Calculated properties

B3LYP gives ordered Hg0.5Zn0.5S [No. 160] a calculated band-gap energy of 1.9 eV. DFT-PBE predicts that Ni6GeSi [P4/mmm] (-2% biaxial strain in the (001) plane) has a calculated band-gap energy of 0.0 eV.